Simulation summary

| crystal | symmetry | system | theory | remark | result |
|---|---|---|---|---|---|
| reaction Mo(N(CH3)2)2(NH)* → Mo(N(CH3)2)2N* + H* on Mo/N-terminated β-Mo2N(001) | - | - | harmonic transition-state theory on r2SCAN+rVV10//rev-vdW-DF2 | the same calculation in rev-vdW-DF2 missed its lab check on barriers | log₁₀ of the forward rate constant k_f (s⁻¹) at 200 °C 6.0; log₁₀ of the forward rate constant k_f (s⁻¹) at 300 °C 7.3; log₁₀ of the forward rate constant k_f (s⁻¹) at 400 °C 8.3; log10 of the reverse reaction rate per site in s⁻¹ at unit coverages and 300 °C 2.7 |
| beta-Si3N4 | P63/m | B on Si's site next to O on N's site, charge -1, spin 1/2, on the N site with 3 Si at a mean 1.74 Å, about C1 symmetry, nucleus: Si with 4 N at 1.70 to 1.76 Å, 3.1 Å from the atom with the most spin | r2SCAN on HSE06 geometries | this charge is never the stable one | site spin magnetisation (Voronoi-cell integration) 0.033 electrons |
| clean Co(0001) | - | N atom (in C6H15NSi; bonded to 2 C and Si) of reacted SiH3(NiPr2) (split into C6H15NSi (on Co) and 2 × H (on Co)), adsorption density 1.19 nm⁻² | PBEsol ΔSCF on r2SCAN+rVV10 geometries | its lab check passed, but had no case like this; other products may be lower; the hole is probably overscreened in this small cell | Fermi-referenced N 1s XPS binding energy calibrated to a single measured peak 398.40 eV |
| HfO₂:Ce (12.5 cat%) in the monoclinic P21/c phase | - | lattice-matched to the polar phase's (111) plane under +2% biaxial strain, own minimum-energy orientation, cation disorder from a single Hf₂₈Ce₄O₆₄ SQS | DFT-LDA | not checked against measurements | orientationally averaged static dielectric constant, clamped cell 20.7; ε_⊥ at constant strain (long axis ≈55°, twofold axis ≈55° to the film normal, normal within the obtuse monoclinic angle) 21.5; orientationally averaged ε_∞ 5.50; smallest principal component of the clamped static dielectric tensor 18.1; intermediate principal component of the static permittivity tensor (clamped) 21.3; ε_max^S (static, largest principal value) 22.6 |